Simulation summary

Within optPBE-vdW, TiIrCuIn in F-43m is found to have a volume of 16.0 Å^3/atom.
Sb4Te3 in R-3m (-1.5% isotropic strain within the (0001) plane) was studied in r²SCAN+D3(BJ), where its strain perpendicular to the (0001) plane equals 1.995 %.
Ti4Al3 in P6/mmm (+2% uniaxial strain parallel to [11-20]) was studied in r2SCAN meta-GGA, where its average Poisson strain equals -0.337 %.
Within r2SCAN meta-GGA, ε-FeSi in P2_13 (-3% isotropic strain within the (110) plane) is found to have a strong-absorption onset (α = 10 μm⁻¹) of 0.809 eV, a reflectance (589 nm) of 48.27 %, a n at 589 nm of 4.329, a k at 589 nm of 2.253, a n at 193 nm of 2.958 and a k at 193 nm of 2.144.
Ge2PbSe2Te2 in C2/m was studied in r²SCAN+rVV10, where its DOS within ~0.2 eV of E_F equals 0.414 states/eV per atom.
Within rVV10, ZrSnSe2Te2 in P2/m is found to have a volume of 30.2 Å^3/atom.
Within r2SCAN meta-GGA, Ca3CoNb2O9 in P-3m1 is found to have a volume of 12.3 Å^3/atom.
LaB4C4 in P-6m2 was studied in WC, where its DOS within ~0.2 eV of E_F equals 0.407 states/eV per atom.